r2SCAN predicts that Sr₃Al₂Ge₃ (space group #63) has an interband ε2 at 3 eV of 20 and an interband ε2 at 5 eV of 6.4.

r²SCAN+rVV10 gives CdPdBr₅ (space group #15) an interband ε2 at 3 eV of 2.4 and an interband ε2 at 5 eV of 2.0.

r2SCAN gives ScPd₁₄Te (space group #123) an interband ε2 at 3 eV of 15 and an interband ε2 at 5 eV of 5.6.

r2SCAN gives Ag₃Au₁₂Al (space group #123) an interband ε2 at 0.5 eV of 96, an interband ε2 at 0.75 eV of 32, an interband ε2 at 1 eV of 18, an interband ε2 at 1.25 eV of 10, an interband ε2 at 1.5 eV of 6.1 and an interband ε2 at 2 eV of 2.8.

r2SCAN predicts that dimolybdenum nitride (space group #194) has an interband ε2 at 0.5 eV of 15, an interband ε2 at 0.75 eV of 19, an interband ε2 at 1 eV of 14, an interband ε2 at 1.25 eV of 19, an interband ε2 at 1.5 eV of 27 and an interband ε2 at 2 eV of 21.

r2SCAN gives Hf₄InGeC₂ (space group #187) an interband ε2 at 3 eV of 12 and an interband ε2 at 5 eV of 9.0.

r2SCAN gives Ag7Zn2Al2 (space group Imm2) an interband ε2 at 0.5 eV of 79, an interband ε2 at 0.75 eV of 39, an interband ε2 at 1 eV of 35, an interband ε2 at 1.25 eV of 31, an interband ε2 at 1.5 eV of 21 and an interband ε2 at 2 eV of 12.

r2SCAN gives Sc2Mg2Hf (space group I4/mmm) an interband ε2 at 3 eV of 13 and an interband ε2 at 5 eV of 4.1.

r2SCAN gives Y₂AgSi₃ (space group #69) an interband ε2 at 0.5 eV of 64, an interband ε2 at 0.75 eV of 22, an interband ε2 at 1 eV of 16, an interband ε2 at 1.25 eV of 21, an interband ε2 at 1.5 eV of 20 and an interband ε2 at 2 eV of 21.

r2SCAN predicts that Ti₄Co₃Rh (space group #166) has an interband ε2 at 3 eV of 26 and an interband ε2 at 5 eV of 12.

r2SCAN predicts that YMgAuGa (space group #216) has an interband ε2 at 0.5 eV of 19, an interband ε2 at 0.75 eV of 27, an interband ε2 at 1 eV of 29, an interband ε2 at 1.25 eV of 27, an interband ε2 at 1.5 eV of 22 and an interband ε2 at 2 eV of 23.

r2SCAN gives Sc4Hf3ZrN8 (space group R-3m) an interband ε2 at 3 eV of 1.6 and an interband ε2 at 5 eV of 5.0.

r2SCAN predicts that V2IrN (space group R-3m) has an interband ε2 at 3 eV of 21 and an interband ε2 at 5 eV of 8.4.

r2SCAN predicts that A15 Zr₃Sn (space group #223) has an interband ε2 at 3 eV of 13 and an interband ε2 at 5 eV of 8.8.

r2SCAN gives RhIrZn₄Si₂ (space group #187) an interband ε2 at 3 eV of 16 and an interband ε2 at 5 eV of 9.3.

r2SCAN predicts that Pt6B (space group Fddd) has an interband ε2 at 0.5 eV of 111, an interband ε2 at 0.75 eV of 56, an interband ε2 at 1 eV of 37, an interband ε2 at 1.25 eV of 27, an interband ε2 at 1.5 eV of 22 and an interband ε2 at 2 eV of 17.

r2SCAN gives NbVSn (space group #107) an interband ε2 at 0.5 eV of 28, an interband ε2 at 0.75 eV of 38, an interband ε2 at 1 eV of 32, an interband ε2 at 1.25 eV of 29, an interband ε2 at 1.5 eV of 31 and an interband ε2 at 2 eV of 27.

r2SCAN predicts that LaTcRhSi2 (space group I-4m2) has an interband ε2 at 3 eV of 9.7 and an interband ε2 at 5 eV of 10.

r2SCAN predicts that YPtIn₆ (space group #123) has an interband ε2 at 3 eV of 17 and an interband ε2 at 5 eV of 4.9.

r²SCAN+rVV10 predicts that BaSrCuZn (space group #160) has an interband ε2 at 0.5 eV of 55, an interband ε2 at 0.75 eV of 44, an interband ε2 at 1 eV of 35, an interband ε2 at 1.25 eV of 27, an interband ε2 at 1.5 eV of 16 and an interband ε2 at 2 eV of 6.2.

r2SCAN predicts that Bi₃ScO₇ (space group #20) has an interband ε2 at 0.5 eV of 34, an interband ε2 at 0.75 eV of 11, an interband ε2 at 1 eV of 3.2, an interband ε2 at 1.25 eV of 1.2, an interband ε2 at 1.5 eV of 1.4 and an interband ε2 at 2 eV of 2.7.

r2SCAN gives HfZr3Cu4 (space group Cm) an interband ε2 at 0.5 eV of 96, an interband ε2 at 0.75 eV of 59, an interband ε2 at 1 eV of 45, an interband ε2 at 1.25 eV of 36, an interband ε2 at 1.5 eV of 30 and an interband ε2 at 2 eV of 18.

r2SCAN predicts that YNi₂Ge (space group #194) has an interband ε2 at 3 eV of 7.5 and an interband ε2 at 5 eV of 7.7.

r2SCAN predicts that Sc3MgAg4 (space group P4/mmm) has an interband ε2 at 3 eV of 8.1 and an interband ε2 at 5 eV of 5.5.